Simulation summary

Q: What does r2SCAN+rVV10 give for Ge6SSeTe4 [P3m1, No. 156] (-1% biaxial strain in the (0001) plane)?
A: The calculated band gap is 0.32 eV.

Task: estimate the HSE06 result for KRhSe2 [P-3m1, No. 164] (on the lattice of KRhS2).
Answer: calculated band gap 1.88 eV